First-principles data

compound; symmetry; theory; calculated lowest direct bandgap [eV]
Cu4CdZnSn2S8; P-42m, No. 111; r2SCANh; 0.985
AlB3N4; Imm2, No. 44; HSE03; 4.023